MS-PBEl predicts that W6Mo (No. 139) has an average DOS within approximately ±0.2 eV of the Fermi level of 0.484 states/eV per atom.

rev-vdW-DF2 predicts that NbSnS2Se2 (C2/m) has an average DOS within approximately ±0.2 eV of the Fermi level of 0.396 states/eV per atom.

DFT (r2SCAN) gives a (11-20)-oriented surface of Ti2GeN (No. 166) (thickness t = 4.5 Å) an average DOS within approximately ±0.2 eV of the Fermi level of 0.705 states/eV per atom.

DFT (r2SCAN) predicts that a film with its surfaces parallel to the (010) planes of Sr5Si4 (around 7 angstroms thick, outermost strontium swapped out for barium) has an average DOS within approximately ±0.2 eV of the Fermi level of 0.701 states/eV per atom.

hybrid DFT (HSE06) predicts that a film with its surfaces parallel to the (11-20) planes of PdNi (around 8 angstroms thick, outermost palladium swapped out for ruthenium) has an average DOS within approximately ±0.2 eV of the Fermi level of 0.252 states/eV per atom, a spin polarization near E_F of -24.28 % and a largest atomic spin magnetic moment of 2.248 μ_B.

hybrid DFT (HSE06) predicts that Fe3Co2 (No. 123) has an average DOS within approximately ±0.2 eV of the Fermi level of 0.195 states/eV per atom, a spin polarization near E_F of 6.59 % and a largest atomic spin magnetic moment of 3.288 μ_B.

DFT (r2SCAN) gives a (001)-oriented surface of V2Mo5 (No. 12) (thickness t = 6.8 Å) an average DOS within approximately ±0.2 eV of the Fermi level of 0.949 states/eV per atom.

DFT (r2SCAN) gives La2PTe (No. 160) an average DOS within approximately ±0.2 eV of the Fermi level of 0.626 states/eV per atom and a mean carrier speed at the Fermi energy of 3.149 10⁵ m/s.

hybrid DFT (HSE06) predicts that a (111)-oriented surface of CoPt3 (No. 221) (thickness t = 4.4 Å) has an average DOS within approximately ±0.2 eV of the Fermi level of 0.355 states/eV per atom, a spin polarization near E_F of -12.22 % and a largest atomic spin magnetic moment of 2.583 μ_B.

HSE12s gives a (100)-oriented surface of NbPt2Pd6 (No. 12) (thickness t = 11.1 Å) an average DOS within approximately ±0.2 eV of the Fermi level of 0.541 states/eV per atom.

OFR2 predicts that L12 PuPd3 (No. 221) has an average DOS within approximately ±0.2 eV of the Fermi level of 3.490 states/eV per atom and a mean carrier speed at the Fermi energy of 1.048 10⁵ m/s.

hybrid DFT (HSE06) predicts that a (100)-oriented surface of Mg2ScZn (No. 139) (thickness t = 6.8 Å) has an average DOS within approximately ±0.2 eV of the Fermi level of 0.641 states/eV per atom.

HISS predicts that a film with its surfaces parallel to the (010) planes of Ba4Ag2N (film thickness ~12 Å, plane indexed on the ordered lattice, Ca replacing the outermost Ba atoms) has an average DOS within approximately ±0.2 eV of the Fermi level of 0.689 states/eV per atom.

DFT (r2SCAN) gives a film with its surfaces parallel to the (100) planes of Pt4Ni5 (thickness ≈ 8 Å, indexed as {110} in the underlying cubic cell, Co substituted for the outermost Ni) an average DOS within approximately ±0.2 eV of the Fermi level of 0.920 states/eV per atom, a spin polarization near E_F of -66.06 % and a largest atomic spin magnetic moment of 2.239 μ_B.

r²SCAN+SOC predicts that the (11-20) surface of Ti2InN (R-3m) (9.2 Å film) has an average DOS within approximately ±0.2 eV of the Fermi level of 0.536 states/eV per atom.

hybrid DFT (HSE06) predicts that a film with its surfaces parallel to the (10-10) planes of CoNiGe (film thickness ~11 Å, plane indexed on the ordered lattice, Ir replacing the outermost Co atoms) has an average DOS within approximately ±0.2 eV of the Fermi level of 0.257 states/eV per atom, a spin polarization near E_F of -6.68 % and a largest atomic spin magnetic moment of 1.729 μ_B.

DFT (r2SCAN) predicts that a (110)-oriented surface of SrNi4P2 (No. 65) (thickness t = 14.9 Å) has an average DOS within approximately ±0.2 eV of the Fermi level of 0.786 states/eV per atom.

hybrid DFT (HSE06) predicts that a (010)-oriented surface of Pt5NiGe4 (No. 38) (thickness t = 5.2 Å) (remark: doubtful) has an average DOS within approximately ±0.2 eV of the Fermi level of 0.398 states/eV per atom.

MS-PBEl gives a (001)-oriented surface of Sr2Au (No. 58) (thickness t = 4.5 Å) an average DOS within approximately ±0.2 eV of the Fermi level of 0.867 states/eV per atom.

hybrid DFT (HSE06) gives a (10-11)-oriented surface of RhPt4 (No. 166) (thickness t = 9.5 Å) an average DOS within approximately ±0.2 eV of the Fermi level of 1.139 states/eV per atom.

DFT (r2SCAN) predicts that a (11-20)-oriented surface of Nb4InC2P (No. 187) (thickness t = 4.8 Å) has an average DOS within approximately ±0.2 eV of the Fermi level of 0.599 states/eV per atom.

vdW-DF2 gives a (11-20)-oriented surface of PtCuAl (No. 164) (thickness t = 4.2 Å) (remark: doubtful) an average DOS within approximately ±0.2 eV of the Fermi level of 0.438 states/eV per atom.

DFT (r2SCAN) gives a film with its surfaces parallel to the (001) planes of Ni4Au2Si7 (film thickness ~8 Å) an average DOS within approximately ±0.2 eV of the Fermi level of 0.460 states/eV per atom.

hybrid DFT (HSE06) gives a (110)-oriented surface of Hf2ZrCo3 (No. 123) (thickness t = 8.8 Å) an average DOS within approximately ±0.2 eV of the Fermi level of 0.490 states/eV per atom and a spin polarization near E_F of 11.26 %.

HISS gives a film with its surfaces parallel to the (101) planes of Ta3B2 (around 9 angstroms thick, outermost tantalum swapped out for vanadium) an average DOS within approximately ±0.2 eV of the Fermi level of 0.284 states/eV per atom.

hybrid DFT (HSE06) predicts that the (100) surface of Ca2PtAu (P21/m) (10.8 Å film) (remark: doubtful) has an average DOS within approximately ±0.2 eV of the Fermi level of 0.312 states/eV per atom.

r²SCAN+SOC gives a (001)-oriented surface of Ta4NbC4 (No. 87) (thickness t = 4.4 Å) an average DOS within approximately ±0.2 eV of the Fermi level of 0.500 states/eV per atom.

DFT (r2SCAN) predicts that Hf2VTe6 (No. 12) has an average DOS within approximately ±0.2 eV of the Fermi level of 0.353 states/eV per atom, a spin polarization near E_F of 46.44 % and a largest atomic spin magnetic moment of 1.927 μ_B.

DFT-PBEsol predicts that a film with its surfaces parallel to the (100) planes of CoZnSn (film thickness ~10 Å, plane indexed on the ordered lattice, Cu replacing the outermost Co atoms) has an average DOS within approximately ±0.2 eV of the Fermi level of 0.524 states/eV per atom.

DFT (r2SCAN) gives the (11-20) surface of Ag5Cu2 (R-3m) (4.2 Å film) (remark: doubtful) an average DOS within approximately ±0.2 eV of the Fermi level of 0.248 states/eV per atom.

hybrid DFT (HSE06) gives the (10-10) surface of Y3Au2Ag3 (P-62m) (6.4 Å film) an average DOS within approximately ±0.2 eV of the Fermi level of 0.534 states/eV per atom.

r²SCAN+SOC gives InBiS2 (P21/m) an average DOS within approximately ±0.2 eV of the Fermi level of 0.172 states/eV per atom.